First-principles data

a Si vacancy with added 3 H near the interface of SiO2 on the polar faces of 4H-SiC (3.2 Å deep in 4H-SiC, interface 1, Si-face (0001) 4H-SiC/SiO2) was studied in hybrid DFT (HSE06) (remark: one site in one model; shallow levels aren't counted), where its stable charge with the Fermi level at the VBM of 4H-SiC equals 0.00 e and its stable charge with the Fermi level at the CBM of 4H-SiC equals -1 e.